Computed values

LAK on r²SCAN geometries gives an H atom (neighbours Ga at 1.68 Å (which has 3 O), Ga at 1.98 Å (3 O); nearest O at 2.64 and 2.79 Å) at an O vacancy holding one H (charge 0; as H on metal; the missing O was bonded to 1 In and 2 Ga; nearest metals Ga at 1.8 Å, Ga at 2.2 Å, In at 2.4 Å, In at 3.2 Å and In at 3.7 Å) in a-InGaZnO4 (cooling rate 3 K/ps) (remark: not checked against measurements; a learned potential made the glass; it may ionize in a larger cell; this form is never the stable one in HSE06) an isotropic hyperfine constant A_iso of ¹H of 8.0 MHz, a weakest principal hyperfine coupling to the hydrogen-1 nucleus of 6.7 MHz, a principal ¹H hyperfine coupling constant of intermediate magnitude of 7.0 MHz and a ¹H hyperfine coupling tensor principal component (largest in magnitude) of 10.3 MHz.